First-principles data

Formula  Space group  System  Functional  Result
orthorhombic Li$_{2}$TiO$_{3}$  Cmc2$_{1}$  -  DD-r2SCANH  excess of the least direct gap over the band gap by DD-r2SCANH 0.08 eV
tetragonal LaDy$_{3}$V$_{4}$O$_{16}$  P-4m2  -  r2SCAN  energy of formation -3.29 eV per atom
orthorhombic RaBaO$_{2}$  Pmmn  -  r2SCAN  net moment 0.00 μB per atom
Si: silicon with 1 B, 1 O and 1 H added, and 2 Si removed, structure 755b83  -  -  Ours   (PBEsol)  energy from the start -0.27 eV
H$_{2}$N-Si-CH$_{2}$-Si(NH)(O)-F dimer configuration (ε = +1.5%)  -  -  r2SCAN ΔSCF with a full core hole  O 1s shift -0.94 eV; Si 2p shift of the right atom 2.96 eV
hexagonal Ba$_{5}$Al$_{4}$HfO$_{13}$  P6$_{3}$/mmc  -  r2SCAN  density 6.02 g/cm³; cohesive energy 6.22 eV/atom
Ba2Pd2In  Fdd2  (011) surface  r2SCAN  surface energy 0.63 J/m²
orthorhombic K$_{2}$CuP (100)  Cmcm  -  HSE06, with the vacuum from r2SCAN+rVV10  ionisation energy by HSE06 at the most stable face 1.76 eV; electron affinity by HSE06 -0.13 eV